First-principles data

| Crystal | Space group | Method | Electron–phonon contribution to dE_g/dT near 300 K (lattice held fixed) [meV/K] | Electronic dielectric constant calculated with PBEsol | Static dielectric constant (PBEsol) | ⟨ħω⟩ of the polar modes (PBEsol) [meV] |
|---|---|---|---|---|---|---|
| cubic perovskite RbMgF$_3$ | Pm-3m, #221 | DFT (PBEsol) | -1.310 | 2.3 | 6.3 | 51 |